Computed values

Compound  Symmetry  Case  Theory  Remark  Result
am-HfO<sub>2</sub> with a surface OH concentration of 6.7 per nm²  -  surface O atom (bonded to 2 H and Hf; donating an H bond to Cl, donating an H bond to O; 1.2 Å below the adsorbate-free surface's top heavy atom) beside intact adsorbed BCl3, areal coverage of 0.84 per square nanometer  r²SCAN+rVV10  one small patch, and a learned potential made the glass; a bond of the surface opens  d<sub>min</sub>(O–H) 0.98 Å; maximum O–H bond length 1.03 Å; O-Hf bond distance 2.14 Å; d(H···O) of the donated H-bond 1.54 Å; d(H···Cl) of the donated H-bond 2.05 Å
the reaction Ti(CH3CH(CH3)O)4* → Ti(CH3CH(CH3)O)3(CH3C(CH3)O)* + H* on Si-terminated C49-TiSi2(021) (axes a < c < b)  -  -  harmonic transition-state theory on rev-vdW-DF2  this method missed its lab check on barriers  log10 of the forward rate constant in s⁻¹ at 200 °C 1.4; log10 of the forward rate constant in s⁻¹ at 300 °C 3.4; log10 of the forward rate constant in s⁻¹ at 400 °C 4.8; log10 of the site-normalized backward rate constant in s⁻¹ at unit coverages, 300 °C -0.8; log10 of the reactive uptake coefficient per gas-surface collision at T = 300 °C -2.5
bare Si(100) in the p(2×2) buckled-dimer reconstruction  -  SiCl4 adsorbed, 1.18 nm² of surface per supercell  r²SCAN+rVV10  -  shortest adsorbate–surface Cl–Si distance (Cl of the adsorbate, Si of the surface) 3.26 Å
thermal-mode ALD Ru on Ru(0001) (precursor: Ru(tmm)(CO)<sub>3</sub>, tmm = trimethylenemethane, co-reactant: O<sub>2</sub>)  -  doses: 10 Pa for 2 s then 100 Pa for 10 s, with 5 s purges, tmm: trimethylenemethane  a mean-field microkinetic model on RPBE//rev-vdW-DF2 (worse than guessing on published processes)  this model missed its lab check; the model has no sink for the precursor's carbon, so any that stays limits growth; no growth of Ru, with solid RuO2 favoured; that may be false, as this functional puts deposition too far uphill  net areal density of Ru atoms added per cycle at 100 °C 0.00 atoms/nm²
EtCpH adsorbed on Si-terminated IrSi(011) (axes b < a < c)  -  EtCpH: 1-ethylcyclopentadiene  rev-vdW-DF2  -  change in zero-point energy upon adsorption 0.05 eV; Bader charge on the adsorbate (net) -1.11 e; Δφ on adsorption at 1.57 nm² per adsorbate -0.42 eV; top harmonic vibrational frequency of the adsorbed species 3088 cm-1
4-layer stack of InSe in AbbA BccB AbbA BccB stacking  -  site order: bottom to top, uppercase = anion  HSE06 on r²SCAN+rVV10 geometries  not checked against measurements  calculated band gap 1.51 eV
single Ga atom on freestanding 1T-HfSe<sub>2</sub> monolayer with one Se vacancy in the top Se layer  -  -  r²SCAN+rVV10  this method missed its lab check  adsorption energy at the most stable site, relative to the isolated atom (positive = bound) 2.29 eV; energy at the top of the pass-through barrier, relative to the atom far from the sheet -0.18 eV; lowest-energy-site energy with respect to bulk gallium 0.75 eV; saddle-point energy for Ga permeation through the sheet, relative to bulk Ga 2.85 eV; most favorable site energy, adatom on the perfect sheet as reference -0.12 eV; relative energy of the pass-through transition state (zero: adatom on pristine sheet) 1.98 eV
twin boundary on the (013) plane of MnP-type NiSi  -  -  r²SCAN + Landauer transport  this method missed its lab check on pure metals' clean boundaries  specific resistance 1.24 fΩ m²; ⟨R⟩, average electron reflection probability 39.5 %; area-normalized Landauer conductance 0.3181 ×10¹⁵ S/m²
gas-phase reaction SiF3Cl → SiF3 + Cl  -  -  a collision-limit estimate on r²SCAN-D4//PBE0-D3(BJ)  not checked against measurements  upper bound on log10(k∞/s⁻¹) at 200 °C -35.8; upper bound on log10(k∞/s⁻¹) at 300 °C -26.5; upper bound on log10(k∞/s⁻¹) at 400 °C -20.1
a-InGaZnO<sub>4</sub> (cooling rate 3 K/ps)  -  In atom (bonded to 6 O; 3.62 Å from the defect) at interstitial H (charge -1; as H on metal; nearest metals Ga at 1.7 Å, Zn at 1.8 Å, Ga at 2.5 Å, In at 2.9 Å and In at 3.2 Å)  DFT (r2SCAN)  such values missed their lab check, which had only other elements; a learned potential made the glass; usually not the lowest form at this charge  QCC C_Q for In-115 -230 MHz; asymmetry parameter of the nuclear quadrupole interaction 0.32
bare (110) face of molybdenum  -  reaction [C6H5N]H* + MoCl5 → [C6H5N]MoCl4* + HCl at a full inhibitor layer of aniline (bound by aniline → C6H6N* + ½ H2; 2.6 per nm²), at a gas pressure of 10 Pa, in a 1.54 nm² simulation cell  transition-state theory on rev-vdW-DF2//r²SCAN+rVV10  not checked against measurements; each molecule is taken to wait as the bound ion; with estimated vibrations  common logarithm of the rate coefficient for the reverse process (per second) at 400 °C 7.1; E<sub>a</sub> for desorption of the gaseous product (Arrhenius, 400 °C) 0.42 eV; log10(k<sub>des</sub>/s⁻¹) of the gaseous product at 400 °C 12.3; log10 of the reaction probability per surface collision at 400 °C -3.4
cubic Ta  Im-3m, No. 229  interstitial carbon atom, ground-state site, C–Ta coordination number 6, carbon uptake from CH<sub>4</sub> with H<sub>2</sub> evolution  PBEsol on rescaled r²SCAN geometries  the same calculation in r2SCAN missed its lab check on heats of solution  dissolution energy neglecting zero-point vibrations 0.39 eV; heat of solution with the ZPE correction calculated in r2SCAN -0.14 eV
cation-deficient wurtzite GaN with 6.25% of cation sites vacant to compensate Zr on 18.8% of cation sites  -  zero stress, single Ga<sub>36</sub>Zr<sub>9</sub>N<sub>48</sub> SQS, homogeneous polarization switching via the nonpolar h-BN-like phase  r²SCAN+rVV10  not checked against measurements; includes an atom's hop to another site  activation barrier for ferroelectric switching 296.2 meV per formula unit; ΔE between final and initial polarization states, E<sub>final</sub> − E<sub>initial</sub>, with dopants kept on their original sites 4.5 meV per formula unit; half the switched polarization along c 122.6 μC cm⁻²
bare (111) face of copper  -  reaction EtSH → SEt* + H* (by S-H scission; EtSH = ethanethiol), at a gas pressure of 10 Pa, in a 0.88 nm² simulation cell  transition-state theory on r²SCAN+rVV10  this method missed its lab check on sticking probabilities  Arrhenius activation energy at 250 °C, relative to the adsorbed state 0.27 eV; log10 of the first-order pre-exponential factor for reaction of the adsorbed species in s⁻¹ at 250 °C 13.0; log10 of the rate constant from the adsorbed state in s⁻¹ at 250 °C 10.4; common logarithm of the rate coefficient for the reverse process (per second) at 250 °C 2.6; log10 of the reaction probability per surface collision at 250 °C 0.0
the aqueous cleavage of the Hf-O bond of Hf(OH)3-OHf(OH)3 (a cluster model of HfO2) by OH⁻  -  1 further explicit water, etchant at 1 mol/L, hydrolysis  ωB97M-V/C-PCM//B3LYP-D4  this method missed its lab check; the change with temperature is unreliable; the metal has fewer neighbors than in many solids, so may react far more easily than its film; the metal may hold too few waters; with so few waters the separated reactants lie too high, so the etchant seems too reactive; ωB97M-V's barriers on metals are below measured ones; forms with a further bridge, which can be much lower, were left out  log10 k (Eyring, per bond, k in s⁻¹, 80 °C, 1 M etchant) 1.3
fluorinated rutile SnO<sub>2</sub>(110) with 4.7 terminal F/nm² and 4.7 bridging F/nm², plus 3.1 adsorbed HF/nm²  -  removal of one surface atom as SnF4(g), periodic surface cell, 1.29 nm² in area  r²SCAN+rVV10  not checked against measurements; a rebuilt layer, which a real surface needn't reach; an upper bound; sensitive to the slab's thickness  minimum removal energy over the sites sampled, any ligands coming from the surface 1.72 eV
Pca2₁ HfO<sub>2</sub> with 6.25% Ti on the cation sites  -  (111) film with ε<sub>xx</sub> = ε<sub>yy</sub> = 0% in the film plane, one Hf<sub>30</sub>Ti<sub>2</sub>O<sub>64</sub> SQS supercell, homogeneous reversal via space group Pbcm, O atoms traversing the cation planes  r²SCAN+rVV10  not checked against measurements  activation barrier for ferroelectric switching 155.5 meV per formula unit; ΔE between final and initial polarization states, E<sub>final</sub> − E<sub>initial</sub>, with dopants kept on their original sites 0.1 meV per formula unit; half the switched polarization along c 68.9 μC cm⁻²; out-of-plane P<sub>s</sub> 40.2 μC cm⁻²
polar Pca2_1 Hf<sub>0.5</sub>Zr<sub>0.5</sub>O<sub>2</sub>(001) slab between the (111) faces of two aluminum electrodes shorted together  -  8-cation-layer film, cation-ordered, fcc Al electrodes strained to the film's lattice, monodomain, sharp interfaces, polarization referenced to the cubic fluorite phase  r²SCAN+rVV10  not checked against measurements; the electrode is strained by up to 6.9%  out-of-plane electric field E<sub>z</sub> inside the film (negative if antiparallel to P) 0.1 MV/cm
amorphous SiO<sub>2</sub> film surface with an areal OH density of 4.1/nm²  -  reaction [C2H2N3]* + Mo(CO)6 → [C2H2N3]Mo(CO)5* + CO at a full inhibitor layer of 1,2,4-triazole (bound by triazole + OH* → C2H2N3* + H2O; 3.4 per nm²), less one molecule per cell,, at a gas pressure of 10 Pa, in a 1.45 nm² simulation cell  transition-state theory on ωB97M-V//r²SCAN+rVV10  not checked against measurements; from a constrained structure, not a true saddle; one patch of a glass that a learned potential made; the slab has a lower form; with estimated vibrations  common logarithm of the net per-site reaction rate in s⁻¹ at 150 °C, competition from other reactions ignored -10.1; common logarithm of the net per-site reaction rate in s⁻¹ at 250 °C, competition from other reactions ignored -8.2; common logarithm of the net per-site reaction rate in s⁻¹ at 350 °C, competition from other reactions ignored -7.0
GaN (10-10) surface, NH<sub>2</sub>:Ga = 1:1 and H:N = 1:1 in the top layer, NH<sub>2</sub> on Ga and H on N  -  reaction N-H* + Hf(NMe2)4 → N-Hf(NMe2)3* + HNMe2 (first ligand exchange), slab model with a 0.99 nm² lateral cell  transition-state theory on rev-vdW-DF2//r²SCAN+rVV10  r2SCAN+rVV10 missed its lab check on barriers  log10 k (s⁻¹) for barrier crossing from the adsorbed state, 100 °C 4.0; log10 k (s⁻¹) for barrier crossing from the adsorbed state, 200 °C 5.7; log10 k (s⁻¹) for barrier crossing from the adsorbed state, 300 °C 6.8; log10 k (s⁻¹) for barrier crossing from the adsorbed state, 400 °C 7.5
Co(0001) (clean surface)  -  ordered monolayer of the sulfonic acid C4H10O3S (R-SO3H → RSO3* + ½ H2, R = butyl), 3.17 molecules per square nanometre, with 1 in the computational cell  BEEF-vdW on rev-vdW-DF2 geometries  this kind of calculation missed its lab check; such changes were mostly too negative  WF shift vs. uncoated substrate -1.95 eV
cubic Nb  Im-3m, No. 229  Ti on Nb's site at the top of the slip by 1/2[1-11] on (110)  DFT (r2SCAN)  -  titanium Bader net charge at the nearest site to the fault plane 0.86 e; nearest-neighbor distance of Ti on the site nearest the fault plane 2.824 Å; net atomic charge of Ti from Bader analysis, far from the fault 0.93 e; shortest interatomic distance to Ti at a site far from the fault 2.873 Å; ΔV<sub>rel</sub> at a site remote from the fault plane -1.0 Å³
polar orthorhombic (Pca21) Hf0.5Zr0.5O2 with Ga on 6.25% of the cation sites and compensating vacancies on 1.56% of the O sites  -  (001) film at -1% biaxial strain, one quasi-random Hf15Zr15Ga2O63 cell, single domain, axis 1 the long one and 3 along the polarization as counted from fluorite  DFT-PBEsol  not checked against measurements  substrate-clamped piezoelectric constant d<sub>33</sub>,f in the out-of-plane direction -1.94 pm/V
NH<sub>2</sub>/NH<sub>3</sub>-terminated AlN(0001) (3:1 ratio, one ligand on every top Al)  -  etch step *Al + *NH2 + HCl(g) + H2O(g) → *Al-Cl + H2O(g) + NH3(g) (HCl turning NH2 into NH3, with H2O as the proton's relay), periodic surface cell, 1.00 nm² in area  ωB97M-V//r²SCAN+rVV10  not checked against measurements; the polar slab has an unscreened field  E<sub>a</sub> (relative to an intermediate) 1.28 eV; transition state energy with respect to the separated reactants -0.36 eV; activation energy of the reverse reaction, measured from the adsorbed products 1.40 eV
TaF<sub>5</sub> on an amorphous Al<sub>2</sub>O<sub>3</sub> film surface with [OH] = 7.2 nm⁻²  -  0.90 intact molecules per nm²  ωB97M-V//r²SCAN+rVV10  not checked against measurements; one small patch, and a learned potential made the glass; counts from the monomer, though the vapour can be largely dimers; the surface is metastable, as it has a lower form; a bond of the surface opens  ΔE<sub>ads</sub> (negative means binding) -2.53 eV
gas-phase dissociation InMe(SiH3) → InMe + SiH3  -  -  r²SCAN-D4//ωB97X-D3(BJ)  not checked against measurements  bond dissociation energy at 0 K 1.13 eV
gaseous YCl3(AsH3)  -  name: (arsine)trichloroyttrium  ωB97M-V//ωB97X-D3(BJ)  not checked against measurements; an electronic state is unsure  ionisation energy (vertical) 11.07 eV
amorphous oxide with a metal composition of In:Ga:Zn = 2:1:1  -  O atom (bonded to 1 Ga and 2 Zn; 3.63 Å from the defect) at interstitial H (charge -1; as H on metal; nearest metals Ga at 1.7 Å, Ga at 1.7 Å, Ga at 2.8 Å, Ga at 3.1 Å and Zn at 3.3 Å)  DFT (r2SCAN)  such values missed their lab check; a learned potential made the glass; usually not the lowest form at this charge  ¹⁷O quadrupolar coupling constant C_Q 5.55 MHz; asymmetry parameter of the nuclear quadrupole interaction 0.52
clean Mo(110) vs. amorphous SiO<sub>2</sub> with 4.1 OH/nm²  -  initial uptake of Mo(CO)6 after the inhibitor benzotriazole (100 Pa; a layer with a one-molecule gap in each cell wherever it stays), 10 Pa precursor partial pressure  transition-state theory on rev-vdW-DF2//r²SCAN+rVV10 (no better than guessing on published processes)  this method missed its lab check on sticking probabilities; first steps on ideal surfaces, not a film's selectivity; one patch of a glass that a learned potential made; the slab has a lower form; this approach missed its lab check on selectivity; uptake on Mo(110) may be too high; uptake on SiO2 may be too low  log10 of the relative uptake rate on Mo(110) versus SiO<sub>2</sub> at 150 °C 14.5; log10 of the relative uptake rate on Mo(110) versus SiO<sub>2</sub> at 250 °C 12.4; log10 of the relative uptake rate on Mo(110) versus SiO<sub>2</sub> at 350 °C 11.0
interstitial F in a stack of amorphous HfO<sub>2</sub> sandwiched between Ti<sub>3</sub>AlC(001) electrodes  -  1.7 Å from the outermost electrode layer at interface 1, areal density 7.2×10¹³ cm⁻²  DFT-PBEsol  one site in one model; not checked against measurements  defect formation energy at the electrode Fermi level, referenced to F<sub>2</sub> molecules -4.16 eV
amorphous oxide with a metal composition of In:Ga:Zn = 1:2:1  -  O atom (bonded to 2 In and 1 Ga; 3.99 Å from the defect) at an O vacancy (charge +2; the missing O was bonded to 1 In and 2 Ga; nearest metals Ga at 2.0 Å, In at 2.4 Å, Ga at 2.6 Å, Zn at 2.6 Å and In at 3.2 Å)  DFT (r2SCAN)  such values missed their lab check; a learned potential made the glass; includes a lasting rearrangement of the glass  ¹⁷O quadrupolar coupling constant C_Q 5.66 MHz; asymmetry parameter of the nuclear quadrupole interaction 0.88
layered hexagonal (held flat) Al0.75Sc0.25N with Ga on 16.7% of the cation sites  -  clamped to the wurtzite phase's (0001) plane at 0% biaxial strain, one quasi-random Al28Sc12Ga8N48 cell  HSE06 on r²SCAN+rVV10 geometries  not checked against measurements  ΔE vs. wurtzite film 331.8 meV per formula unit